First-principles data

ordered In0.75Al0.25As (space group P-43m), phosphorus-on-aluminum substitution, atomically ordered alloy
functional: DD-RSH-CAM
q_max (stable charge states): 2 e
lowest charge state that is stable: 0.00 e

decomposition of SiHCH3* into CH3* + SiH* on the Si-terminated (021) facet of TiSi2 in the C49 structure (cell axes a < c < b)
functional: harmonic transition-state theory on rev-vdW-DF2
remark: this method missed its lab check on barriers
log10 k_fwd (s⁻¹) at 200 °C: 0.3
log10 k_fwd (s⁻¹) at 300 °C: 2.5
log10 k_fwd (s⁻¹) at 400 °C: 4.0
lg(k_rev/s⁻¹) at 300 °C, site-normalised, unit coverages: -1.2

CCHCHCHC on Al/Rh-terminated RhAl(110)
functional: rev-vdW-DF2
remark: this method missed its lab check
E_f (vs. CH4(g), H2(g)): 6.42 eV

(101) face of alpha-cristobalite SiO2 with 2.4 O-bound trimethylsilyl groups and 2.4 OH groups per square nanometre, N atom (in N2O; bonded to N and O) of reacted N2O (turned into CH3N2O (with CH3 from the slab, on Si)), areal coverage of 0.61 per square nanometer
functional: r2SCAN on r2SCAN+rVV10 geometries
remark: one of several forms of this termination; other products may be lower
ground-state QTAIM charge of N: 0.14 e
Bader charge on core-ionised N, counting the hole's positive charge: -0.21 e
Bader electrons gained by the adsorbate upon core-hole creation (overestimates the charge transfer): 0.42

amorphous indium gallium zinc oxide with an atomic ratio of In:Ga:Zn = 5:1:3, O atom (bonded to 3 In and 1 Zn; 3.43 Å from the defect) at an O vacancy (charge 0; the missing O was bonded to 3 In; nearest metals In at 2.0 Å, Zn at 2.2 Å, In at 2.4 Å, In at 2.5 Å and In at 2.9 Å)
functional: HSE06 on r2SCAN geometries
remark: such values missed their lab check; a learned potential made the glass; the structure isn't a minimum in HSE06; it may ionize in a larger cell
C_Q (e²qQ/h) of ¹⁷O: 1.44 MHz

H-saturated Si(100)-2×1 (two H per dimer, one on each Si), band of the antisymmetric C-H stretch of CH3 bonded to C (2 modes per cell) at the reacting site after the step Si-H* + Si(nPr)Cl3 → Si-Si(nPr)Cl2* + HCl, cell covering 1.2 square nanometres
functional: DFT (PBEsol)
remark: the product may have lower forms
average length of the stretching bonds: 1.104 Å

interstitial O2 in an amorphous In–Ga–Zn oxide with atomic ratio In:Ga:Zn = 1:1:2, mean over sites beside voids
functional: DD-PBE0
remark: a learned potential made the glass; not checked against measurements, and a related check on crystals missed
effective Hubbard correlation energy U of the defect: 0.06 eV

isolated slab with 8 metal-atom layers built from bulk antipolar Pbca Hf0.5Zr0.5O2 in the (201) orientation, Miller indices referred to a 10.0 × 5.2 × 5.1 Å cell, alternating Hf and Zr planes, clean surface
functional: one-shot HSE06 on r2SCAN+rVV10 orbitals and geometries
remark: not checked against measurements; the k-mesh can miss a band edge
ionisation potential averaged over the two faces: 6.84 eV
electron affinity averaged over both surfaces: 1.56 eV
computed electronic band gap (counting any surface states): 5.28 eV

single Na atom on unsupported graphene with one V_C point defect, adsorption site, 71-atom periodic sheet
functional: r2SCAN+rVV10
WF, atom side: 3.22 eV

the gas-phase dissociative ionization e⁻ + AsEt3 → AsEt2 + C2H5⁺ + 2 e⁻
functional: B2GP-PLYP-D3(BJ)//ωB97X-D3(BJ)
remark: not checked against measurements
Eth (thermochemical, 0 K): 10.68 eV

amorphous Al2O3 with 7.2×10¹⁴ OH/cm², reaction phenol → OPh* + H* (by O-H scission), 1.11 nm² supercell, gas pressure 10 Pa
functional: transition-state theory on rev-vdW-DF2//r2SCAN+rVV10
remark: this method missed its lab check on sticking probabilities; a lower path may exist; includes a surface proton's move; one patch of a glass that a learned potential made; the slab has a lower form; with estimated vibrations
base-10 logarithm of the unimolecular rate constant from the adsorbed state in s⁻¹ at 250 °C: 6.1

*Mo(NH2)(CO)3 → *Mo(CO)3 + *NH2 on β-Mo2N(001) (Mo/N-terminated)
functional: optB88-vdW//rev-vdW-DF2
remark: the same calculation in rev-vdW-DF2 missed its lab check
Ea from the adsorbed reactant: 0.71 eV

monoclinic HfO2 (space group P2_1/c), interstitial fluorine
functional: HSE06 hybrid DFT
remark: the guest may have taken a host atom's site
closest fluorine–hafnium distance, charge state +1: 2.16 Å

RhH adsorbed on the Rh(111) surface
functional: RPBE//rev-vdW-DF2
remark: the same calculation in rev-vdW-DF2 missed its lab check
E_f relative to Rh(s) and H2(g): 0.90 eV

amorphous In-Ga oxide (In:Ga = 3:1), O atom (neighbours Ga at 1.82 Å (which has 4 O), In at 2.08 Å (5 O), In at 2.13 Å (5 O)), defect-free, quenched sample 3, 1 eV broadening, energy scale calibrated to ZnO's measured peak
functional: r2SCAN with a full core hole
remark: not checked against measurements; a learned potential made the glass
X-ray absorption cross-section σ at O K-edge peak 1 of 2: 0.91 Mb
cross section at the 2nd of 2 maxima in the O K-edge NEXAFS: 0.77 Mb

gaseous Rh(thd)(CO)2, name: dicarbonyl(2,2,6,6-tetramethyl-3,5-heptanedionato)rhodium
functional: binary-encounter-Bethe (BEB) theory on Hartree-Fock orbitals with an ωB97M-V threshold
remark: not checked against measurements; Hartree-Fock's electronic state may differ from DFT's
total electron-impact ionization cross section at the peak: 38.3 Å²
electron ionization (EI) cross-section peak energy: 84 eV